Compound	Symmetry	Theory	Result
NiMoAlB$_2$	C2/m	r2SCAN	mean distance from Ni to its 6 nearest neighbours 2.305 Å; mean distance from Mo to its 6 nearest neighbours 2.304 Å
Ti$_3$NiAg$_2$Al$_{15}$	Cm	r2SCAN	mean distance from Ni to its 6 nearest neighbours 2.611 Å; mean distance from Ag to its 6 nearest neighbours 2.675 Å